## WMnMoAl (space group No. 216)
SCAN results
density of states within about 0.2 eV of the Fermi level: 0.856 states/eV per atom
mean Fermi velocity: 2.859 10⁵ m/s
spin polarisation near the Fermi level: -19.79 %
largest spin moment on one atom: 3.216 μB

## Nb$_{2}$PbC (space group No. 194)
PET-OMat-S (machine-learned potential) results
bulk modulus: 131 GPa

## SnSi$_{5}$ (space group No. 119)
TASK results
hole mass (harmonic mean over directions): 0.180 m_e

## Sc$_{2}$PdAu (space group No. 225)
PBEsol results
energy of formation: -0.85 eV per atom

## SrCaBi$_{4}$O$_{8}$ (space group No. 8), (100) biaxial strain, ε = +1.2%
rVV10 results
calculated smallest direct gap: 2.425 eV

## Mg6ZrTe8 (space group Fm-3m)
PET-OMAD-S+D3(BJ) (machine-learned potential) results
longitudinal speed of sound in a polycrystal: 3.997 km/s
transverse speed of sound in a polycrystal: 2.292 km/s
elastic Debye temperature: 257.3 K

## Al$_{5}$As$_{4}$Sb (space group No. 119)
r²SCAN results
remark: doubtful
mean electron mass: 0.35 electron masses

## CdHg3Se3Te (space group Cm)
r²SCAN results
highest zone-centre vibration of the computed cell: 175.4 cm⁻¹

## MgBeH2F2 (space group C2)
r²SCAN results
remark: doubtful: two programs disagree under PBEsol
volume: 14.8 Å³ per atom

## K$_{4}$AgCl$_{5}$ (space group No. 166)
PBEsol0 results
calculated band gap: 5.10 eV

## HgZnS$_{2}$ (space group No. 31)
SevenNet-l3i5 (machine-learned potential) results
remark: without LO-TO splitting
top optical phonon: 295 cm⁻¹

## TbGeBi (space group Cmcm)
HSE06 results
volume: 25.6 Å³ per atom

## VIn$_{3}$O$_{4}$Cl$_{4}$ (space group No. 42)
r2SCAN+D3(BJ) results
lowest optical phonon at the zone centre (negative if imaginary): 77.66 cm⁻¹

## BaSr$_{2}$CaSe$_{4}$ (space group No. 65), (010) biaxial strain, ε = -1.5%
r²SCAN results
static permittivity: 10.8

## In$_{2}$HfBr$_{2}$I$_{4}$ (space group No. 12)
HSE06 results
mean distance from the In site to its 5 nearest neighbours: 3.529 Å

## AuSiAs (space group No. 160)
OFR2 results
volume: 22.3 Å³ per atom